Calculated properties

[hybrid DFT (HSE06)] ordered Mg₂.₅Zn₀.₅Ag in No. 55, point defect Va_{Mg}⁰ (next to 4 Ag, 8 Mg and 2 Zn), 32-atom host supercell: density of states within about 0.4 eV of the Fermi level = 0.261 states/eV per atom
[OFR2] Pd₂Te₃ in No. 148, point defect Nᵢ⁰, 40-atom host supercell: density of states within about 0.4 eV of the Fermi level = 0.502 states/eV per atom